## Rh₂TeSeBr₂ (space group Cm)
r2SCAN+rVV10 results
⟨V_Bader⟩(Rh): 16.4 Å3
⟨V_Bader⟩(Te): 28.8 Å3
⟨V_Bader⟩(Se): 25.8 Å3
⟨V_Bader⟩(Br): 28.0 Å3